{"compound": "glassy Hf0.53Sc0.47O1.765", "method": "r2SCAN+rVV10", "remark": "a learned potential made the glass; this method failed its lab check; its conductivities tend to be low", "Allen-Feldman thermal conductivity at 300 K [W/(m K)]": 0.890, "thermal diffusivity at 300 K [mm²/s]": 0.348}